Mn₂AlB₂ MAB phase (Cmmm), W-on-Mn substitution, site fraction 1/10
functional: MS-B86bl
D(E) averaged from about 0.4 eV below to about 0.4 eV above E_F: 0.398 states/eV per atom
spin polarization near the Fermi level: 9.16 %
cell spin magnetic moment: 2.605 μ_B
largest atomic spin magnetic moment: 0.736 μ_B

Y₂CuAs₂, film, in (11-20) orientation,, roughly 8 angstroms thick, using the ordered phase's crystallographic axes, outermost copper atoms replaced by lithium
functional: GGA-PBEsol
average nearest-neighbor distance ⟨d_NN⟩: 2.609 angstrom
geometric thickness (center to center of the outermost atoms): 7.466 angstrom
first-neighbor distance from a substitutional site to the film's host atoms: 2.431 angstrom

BiAsSe(110) slab (Pnma), 3.5 Å slab
functional: r2SCAN+D3(BJ)-ATM+SOC
conduction band minimum below the vacuum level: 4.80 eV

La₈AsP₃Se₄ (C2)
functional: PET-OMAD-S (machine-learned potential)
isotropic shear modulus μ (Hill approximation): 23.37 GPa
Hill-averaged Young's modulus: 62.87 GPa
maximum zone-centre vibrational frequency of the computational cell: 233.4 1/cm
enthalpy of mixing ΔH_mix from the C2/c end members La₂AsSe and La₂PSe: -0.143 meV per atom
Poisson's ratio (Voigt–Reuss–Hill average): 0.345
polycrystalline longitudinal sound velocity: 4.050 km/s

ZnHg3Se4 (Cm)
functional: MACE-MPA-0 (machine-learned potential)
isotropic shear modulus μ (Hill approximation): 13.80 GPa
Hill-averaged Young's modulus: 37.32 GPa
maximum zone-centre vibrational frequency of the computational cell: 171.8 1/cm
enthalpy of mixing ΔH_mix from the P63mc end members ZnSe and HgSe: 19.07 meV per atom
Poisson's ratio (Voigt–Reuss–Hill average): 0.352
polycrystalline longitudinal sound velocity: 2.935 km/s

ScV₂B₆(10-10) slab (P6/mmm), 9.1 Å slab
functional: HSEsol
remark: doubtful: it includes the strain energy of another functional's geometry
E_surf: 4.45 J m-2

CsNiF₃ (R3m), neutral Cs monovacancy (site 1 of 2), 30-atom host supercell
functional: DD-r2SCANH
calculated E_LUMO − E_HOMO: 2.090 eV
cell spin magnetic moment: 5 μ_B
largest atomic spin magnetic moment: 2.316 μ_B

Nb2Mn3Pt (R-3m), Zn substituting for Pt, 1 in 4
functional: LDA
D(E) averaged from about 0.4 eV below to about 0.4 eV above E_F: 1.207 states/eV per atom

Cs₂NiPdC₄N₄Br₂ (I4/mmm)
functional: r2SCANh
magnetic moment per atom: 0.14 Bohr magnetons per atom

Pt₅Al(100) slab (C2/m), 5.7 Å slab
functional: HSE
D(E) averaged from about 0.2 eV below to about 0.2 eV above E_F: 0.474 states/eV per atom

CaNi₂Ga(10-10) slab (P6₃/mmc), 7.1 Å slab
functional: HSE
calculated VBM–CBM gap: 0.00 eV

NiAlP(110) slab (F-43m), 15.4 Å slab
functional: HSE
D(E) averaged from about 0.2 eV below to about 0.2 eV above E_F: 0.110 states/eV per atom